Formula  Symmetry  System  Functional  Average F–Si bond length over 2 bonds to the defect F [Å]
orthorhombic Si$_2$N$_2$O  #36  substitutional F impurity at the O site (F$_\text{O}$), charge +1, Cs symmetry  HSE06 at r²SCAN's lattice  1.787